Computed values

r2SCAN run on amorphous phase of In-Ga-Zn-O with 2:3:1 cation stoichiometry, O atom (bonded to 3 Ga at 1.83 to 1.89 Å), defect-free, melt-quenched sample 8 (remark: such values missed their lab check; a learned potential made the glass) finished: quadrupole coupling C_Q of ¹⁷O = 5.81 MHz, field-gradient asymmetry η = 0.29
LAK on r²SCAN geometries run on amorphous In-Ga oxide (In:Ga = 1:1), O atom (bonded to 1 In and 2 Ga; 3.07 Å from the defect) at interstitial H (charge -1; as H on metal; nearest metals In at 1.7 Å, Ga at 2.7 Å, In at 2.8 Å, Ga at 2.8 Å and Ga at 3.4 Å) (remark: such values missed their lab check; a learned potential made the glass; usually not the lowest form at this charge) finished: quadrupole coupling C_Q of ¹⁷O = 5.12 MHz
HSE06 on r²SCAN geometries run on amorphous phase of In-Ga-Zn-O with 4:1:1 cation stoichiometry, O atom (bonded to 2 In and 1 Ga; 3.69 Å from the defect) at interstitial H (charge +1; as a hydroxyl; nearest metals Zn at 2.4 Å, Zn at 2.5 Å, In at 2.6 Å, Ga at 2.6 Å and Ga at 2.8 Å) (remark: such values missed their lab check; a learned potential made the glass) finished: quadrupole coupling C_Q of ¹⁷O = 5.94 MHz
r2SCAN run on InGaZnO₄ in the amorphous state, O atom (bonded to 1 In, 1 Ga and 1 Zn; 2.86 Å from the defect) at an O vacancy with one H 2.4 Å away (charge -1; as H on metal; the missing O was bonded to 3 In and 1 Ga; the metals nearest to the vacant site are Ga at 1.4 Å, In at 1.9 Å, In at 2.1 Å, In at 2.5 Å and Ga at 3.4 Å) (remark: such values missed their lab check; a learned potential made the glass; it may ionize in a larger cell; metals trap two of the electrons, and in HSE06 such forms are almost never as stable as charge +1) finished: quadrupole coupling C_Q of ¹⁷O = 5.19 MHz, field-gradient asymmetry η = 0.43
r2SCAN run on amorphous InZnO_x (In/Zn = 2/1), O atom (bonded to 3 In and 1 Zn at 2.11 to 2.47 Å), defect-free, melt-quenched sample 8 (remark: such values missed their lab check; a learned potential made the glass) finished: quadrupole coupling C_Q of ¹⁷O = 2.57 MHz, field-gradient asymmetry η = 0.31
r2SCAN run on amorphous GaZnO_x (Ga/Zn = 5/1), O atom (bonded to 2 Ga and 1 Zn at 1.84 to 2.11 Å), defect-free, melt-quenched sample 7 (remark: such values missed their lab check; a learned potential made the glass) finished: quadrupole coupling C_Q of ¹⁷O = 5.01 MHz, field-gradient asymmetry η = 0.80
HSE06 on r²SCAN geometries run on amorphous InGaO_x (In/Ga = 2/1), O atom (bonded to 2 In and 1 Ga; to 3 In and 1 Ga without the defect; 2.52 Å from the defect) at an O vacancy (charge +2; the missing O was bonded to 3 In; nearest metals In at 2.3 Å, In at 2.6 Å, Ga at 2.9 Å, In at 3.3 Å and Ga at 3.4 Å) (remark: such values missed their lab check; a learned potential made the glass) finished: quadrupole coupling C_Q of ¹⁷O = 5.58 MHz
r2SCAN run on amorphous In-Ga-Zn oxide (In:Ga:Zn = 2:1:3), O atom (neighbours Zn at 1.92 Å (which has 4 O), Ga at 2.07 Å (5 O), Zn at 2.24 Å (5 O), In at 2.30 Å (5 O), In at 2.34 Å (5 O); 2.88 Å from the defect) at an O vacancy (charge +2; the missing O was bonded to 3 In and 1 Zn; nearest metals In at 2.3 Å, In at 2.3 Å, In at 2.4 Å, Zn at 2.8 Å and Zn at 3.3 Å) (remark: such values missed their lab check; a learned potential made the glass) finished: quadrupole coupling C_Q of ¹⁷O = -1.02 MHz, field-gradient asymmetry η = 0.69
r2SCAN run on amorphous InZnO_x (In/Zn = 1/3), O atom (bonded to 4 Zn; 2.98 Å from the defect) at an O vacancy (charge +2; the missing O was bonded to 1 In and 3 Zn; nearest metals Zn at 2.4 Å, In at 2.4 Å, Zn at 2.5 Å, Zn at 2.7 Å and Zn at 2.9 Å) (remark: such values missed their lab check; a learned potential made the glass) finished: quadrupole coupling C_Q of ¹⁷O = -1.80 MHz, field-gradient asymmetry η = 0.78
HSE06 on r²SCAN geometries run on amorphous phase of In-Ga-Zn-O with 1:1:4 cation stoichiometry, O atom (bonded to 1 In and 3 Zn; 3.95 Å from the defect) at interstitial H (charge +1; as a hydroxyl; nearest metals Zn at 2.3 Å, Ga at 2.6 Å, Ga at 2.7 Å, In at 2.9 Å and Zn at 2.9 Å) (remark: such values missed their lab check; a learned potential made the glass) finished: quadrupole coupling C_Q of ¹⁷O = 2.79 MHz
LAK on r²SCAN geometries run on amorphous In-Ga-Zn oxide (In:Ga:Zn = 1:2:1), O atom (bonded to 3 In; 3.01 Å from the defect) at interstitial H (charge +1; as a hydroxyl; nearest metals Zn at 2.4 Å, Ga at 2.4 Å, In at 2.6 Å, In at 2.6 Å and In at 2.7 Å) (remark: such values missed their lab check; a learned potential made the glass) finished: quadrupole coupling C_Q of ¹⁷O = 4.77 MHz
r2SCAN run on amorphous GaZnO_x (Ga/Zn = 2/1), O atom (bonded to 2 Ga and 2 Zn; 3.98 Å from the defect) at an O vacancy (charge +2; the missing O was bonded to 2 Ga and 1 Zn; nearest metals Ga at 2.1 Å, Zn at 2.1 Å, Ga at 2.5 Å, Zn at 2.8 Å and Ga at 3.1 Å) (remark: such values missed their lab check; a learned potential made the glass; includes a lasting rearrangement of the glass) finished: quadrupole coupling C_Q of ¹⁷O = 2.19 MHz, field-gradient asymmetry η = 0.81